{"formula": "Ge(100)-(2×1):H,OH (one OH and one H per dimer, every OH on the same side of the row) after substituting Cl for 0.8 OH per nm²", "case": "reaction OH(surface) + HCl(g) → Cl(surface) + H2O(g), 1.28 nm² cell", "xc": "RPBE//r2SCAN+rVV10", "remark": "r2SCAN+rVV10 missed its lab check on metals", "mean reaction energy (from zero up to this coverage) [eV]": -0.57}